First-principles data

Compound; Space group; System; Functional; Remark; Result
monoclinic zirconium oxide; P21/c; N-Si pair (N_O–Si_Zr), net charge +3, oxygen site of coordination number 3, defect symmetry C1; r2SCAN meta-GGA; -; "average N–O bond length over 2 bonds to the defect N 1.430 Å; average Si–O bond length over 3 bonds to the defect Si 1.743 Å; total spin magnetic moment 0 Bohr magnetons"
m-hafnium dioxide; -; N interstitial (N_i), charge state +3, C1 symmetry; PBEsol at r²SCAN's lattice; -; average N–O bond length over 2 bonds to the defect N 1.280 Å
monoclinic indium gallium zinc oxide (InGaZnO4); P2/m; N interstitial (N_i), row-ordered Ga/Zn, charge state +2, C1 symmetry; r2SCAN meta-GGA; further local modes may be missing; "average N–O bond length over 2 bonds to the defect N 1.357 Å; total spin magnetic moment 1 Bohr magnetons"
alpha-aluminium oxide; -; N incorporated on the O sublattice (N_O), charge state +3, C1 symmetry; PBEsol at r²SCAN's lattice; the structure may be metastable in r2SCAN; average N–O bond length over 2 bonds to the defect N 1.485 Å
cubic indium sesquioxide; -; N interstitial (N_i), charge state +3, C2 symmetry; HSE06 at r²SCAN's lattice; -; average N–O bond length over 2 bonds to the defect N 1.246 Å